DFT results

compound; space group; method; total magnetic moment per atom [μB per atom]
RhCo3Si2; No. 164; r2SCAN; 0.7